Q: What does r2SCAN meta-GGA give for Tl2Hf5N3 (space group R-3m)?
A: The volume is 15.8 Å³/atom.

Q: What does r2SCAN meta-GGA give for Ba₂SrTi₂O₇ (space group I4/mmm, tetragonal)?
A: The volume is 13.9 Å³/atom.

Q: What does r2SCAN+rVV10 give for La₂AsS (space group R3̄m, rhombohedral)?
A: The volume is 27.3 Å³/atom.

Task: estimate the r2SCAN meta-GGA result for Ba5Ti2W2O15 (space group P-3m1).
Answer: volume 13.6 Å³/atom